AgCu<sub>5</sub>I<sub>6</sub> (Pm, monoclinic) by DFT-PBE -> conduction-band effective mass 0.15 mₑ
La<sub>3</sub>FeAl<sub>2</sub>O<sub>9</sub> (P4/mmm, tetragonal), under uniaxial strain of +1% in the [001] direction by DFT-PBEsol -> unit-cell edge length a 3.776 Å, c lattice constant 11.53 Å, theoretical density 6.774 g/cm^3, average nearest-neighbor distance ⟨d<sub>NN</sub>⟩ 2.048 Å, shortest center-to-vertex distance in the Fe coordination polyhedron 1.888 Å, maximum first-shell Fe–neighbour separation r<sub>max</sub> 1.959 Å
Cd<sub>2</sub>SeTe (R3m, rhombohedral) by DFT-r2SCAN -> lowest optical-branch frequency at the BZ center (negative for an imaginary mode) 30.84 1/cm
Fe<sub>2</sub>CuNi<sub>5</sub> (Pmmm, orthorhombic), +0.5% (001) biaxial strain by DFT-PBE -> average DOS within approximately ±0.2 eV of the Fermi level 0.767 states/eV per atom, spin polarization near E<sub>F</sub> -54.83 %, highest spin magnetic moment among all atomic sites 2.920 Bohr magnetons, ΔE vs. the undeformed cell 0.356 meV atom⁻¹, ⟨σ<sub>∥</sub>⟩ (tension positive) 1.056 GPa